The (110) surface of chalcopyrite lithium indium telluride (11.5 Å film) was studied in rev-vdW-DF2 (remark: doubtful: it includes the strain energy of another functional's geometry), where its surface energy equals 0.40 J/m2.

Within WC, the (001) surface of B20 MnSi (P213) (4.5 Å film) (remark: doubtful: it includes the strain energy of another functional's geometry) is found to have a surface energy of 2.37 J/m2.

Within PBEsol, the (110) surface of KIn3 (Fm-3m) (8.0 Å film) is found to have a surface energy of 0.29 J/m2.

The (110) surface of B3 aluminum antimonide (19.8 Å film) was studied in rSCAN (remark: doubtful: it includes the strain energy of another functional's geometry), where its surface energy equals 0.64 J/m2.

Within LDA, the (110) surface of chalcopyrite CuInSe2 (I-42d) (4.1 Å film) (remark: doubtful: it includes the strain energy of another functional's geometry) is found to have a surface energy of 0.47 J/m2.

The (111) surface of cubic silver oxide (8.2 Å film) was studied in MACE-MPA-0 (machine-learned potential), where its surface energy equals 0.51 J/m2.

Within PET-OMat-S+D3(BJ) (machine-learned potential), the (010) surface of GeSi₂N₄ (#11) (7.4 Å film) is found to have a surface energy of 2.78 J/m2.

The (100) surface of MnCoCTe (#31) (7.4 Å film) was studied in PBEsol, where its surface energy equals 1.14 J/m2.